With HSE06 (relaxed in HSE06), we obtain for interstitial hydrogen in amorphous indium gallium zinc oxide (In:Ga:Zn = 2:1:3) (mean across sites) (remark: a learned potential made the glass; not checked against measurements; some of its traps are shallow in r2SCAN, and may ionise in a larger cell) a formation energy difference ΔE_f (OH adjacent to two trapped electrons − hydride, q = -1) of -0.52 eV. Calculations on a platinum atom occupying a germanium lattice site in zinc-blende GeSi [F-43m, #216] (ordered model, charge q = 0) with PBEsol (partly with r2SCAN force constants) + T-matrix (remark: not checked against measurements; rough, as its electronic state depends on the k-points; the real, disordered material conducts heat much less well; rough, as an atom is too loosely held to be harmonic; the force constants are rough) yield a phonon-scattering resonance frequency f_res of 0.65 THz.